With HSE06, we obtain for weberite Sr2Sb2O7 (carriers: electrons) an electron mass in HSE06, in the lightest direction of 0.32 mₑ, an electron mass in HSE06, in the heaviest direction of 0.36 mₑ, an assured density-of-states mass of the electrons in HSE06 of 0.34 mₑ, a complexity factor of the electrons in HSE06 of 1, an assured complexity factor of the electrons in HSE06 of 1 and a least vertical distance from the electrons' band to the next, near its edge, in HSE06, up to 5 eV of 3.24 eV. Calculations on CoFeO5P (Pnma, No. 62) with r²SCAN+U yield a calculated least direct gap of 2.35 eV. With r2SCAN, we obtain for Mo3Ti5 (Pmm2, No. 25) a magnetic moment of 0.0 μB/atom. With r²SCAN+rVV10, we obtain for SbTe (Fm-3m) a shear modulus of 13 GPa and a Young's modulus of 36 GPa.